Calculated properties

## NbCrW2Os12 (space group P3m1)
MACE-MPA-0 (machine-learned potential) results
polycrystalline transverse sound velocity: 3.175 km/s
Debye characteristic temperature from elastic data: 429.8 K

## Mo2CoNiGe2 (space group Pmc21)
PET-OMat-S (machine-learned potential) results
polycrystalline transverse sound velocity: 3.097 km/s
Debye characteristic temperature from elastic data: 432.8 K

## Mg3CdCu6Si2 (space group P3m1)
MACE-MPA-0 (machine-learned potential) results
polycrystalline transverse sound velocity: 2.915 km/s
Debye characteristic temperature from elastic data: 395.4 K

## Au5Cu3Ni (space group Fmm2)
EAM (force field) results
polycrystalline transverse sound velocity: 1.490 km/s
Debye characteristic temperature from elastic data: 204.5 K

## Al6As5Se (space group C2/m)
DFT-r2SCAN results
polycrystalline transverse sound velocity: 3.605 km/s
Debye characteristic temperature from elastic data: 450.5 K

## Ir2Rh3Pt2 (space group C2/m)
DFT-PBEsol results
polycrystalline transverse sound velocity: 3.030 km/s
Debye characteristic temperature from elastic data: 416.1 K

## CsKMg2SbAs (space group Imm2)
BEEF-vdW results
polycrystalline transverse sound velocity: 1.831 km/s
Debye characteristic temperature from elastic data: 186.8 K

## CsYLuBr7 (space group Amm2)
DFT-PBEsol results
polycrystalline transverse sound velocity: 1.766 km/s
Debye characteristic temperature from elastic data: 180.3 K

## In5Cl3I2 (space group C2/m)
DFT-PBEsol results
remark: doubtful: it relaxed to a cell whose proportions differ from the given one's by over 8%
polycrystalline transverse sound velocity: 0.887 km/s
Debye characteristic temperature from elastic data: 92.70 K

## NbV7Pd (space group Imm2)
MACE-MPA-0 (machine-learned potential) results
polycrystalline transverse sound velocity: 2.587 km/s
Debye characteristic temperature from elastic data: 359.9 K

## TiNi6Ge6 (space group P6/mmm)
DFT-PBEsol results
polycrystalline transverse sound velocity: 3.055 km/s
Debye characteristic temperature from elastic data: 434.4 K

## CdZn2HgS3Se (space group P1)
MACE-MPA-0 (machine-learned potential) results
polycrystalline transverse sound velocity: 1.900 km/s
Debye characteristic temperature from elastic data: 219.8 K

## Ti2Ni5Pd (space group I4/mmm)
EAM (force field) results
polycrystalline transverse sound velocity: 2.311 km/s
Debye characteristic temperature from elastic data: 328.4 K

## Re3PtFe4 (space group Fmm2)
PET-OMat-S (machine-learned potential) results
polycrystalline transverse sound velocity: 3.000 km/s
Debye characteristic temperature from elastic data: 426.2 K

## AgSnSiAs3 (space group P1)
DFT-r2SCAN results
polycrystalline transverse sound velocity: 2.281 km/s
Debye characteristic temperature from elastic data: 260.2 K

## MnPdCo3Ni3 (space group Pm)
PET-OMat-S (machine-learned potential) results
polycrystalline transverse sound velocity: 2.783 km/s
Debye characteristic temperature from elastic data: 408.6 K

## FrCs3H4O4 (space group P1)
PET-MAD-S 1.6 (machine-learned potential) results
polycrystalline transverse sound velocity: 1.557 km/s
Debye characteristic temperature from elastic data: 193.6 K

## Sr4Ag3AuBi4 (space group P-43m)
DFT-HSE06 results
polycrystalline transverse sound velocity: 1.559 km/s
Debye characteristic temperature from elastic data: 165.9 K

## Li3AcAsP (space group C2/m)
DFT-r2SCAN results
polycrystalline transverse sound velocity: 2.868 km/s
Debye characteristic temperature from elastic data: 348.1 K

## RbTlIn2I3Cl (space group Pm)
DFT-PBEsol results
polycrystalline transverse sound velocity: 1.013 km/s
Debye characteristic temperature from elastic data: 98.94 K

## CuAgGa4As2Te4 (space group C222)
PET-OMAD-S+D3(BJ) (machine-learned potential) results
polycrystalline transverse sound velocity: 2.000 km/s
Debye characteristic temperature from elastic data: 226.6 K

## Mn8P2Sb5As (space group Cm)
MACE-MPA-0 (machine-learned potential) results
remark: doubtful
polycrystalline transverse sound velocity: 2.377 km/s
Debye characteristic temperature from elastic data: 301.2 K

## Li5CuO4 (space group P-1)
DFT-PBEsol results
polycrystalline transverse sound velocity: 3.742 km/s
Debye characteristic temperature from elastic data: 600.5 K

## Cd2Hg2Zn4SeS7 (space group Pm)
PET-OMAD-S (machine-learned potential) results
polycrystalline transverse sound velocity: 2.015 km/s
Debye characteristic temperature from elastic data: 239.1 K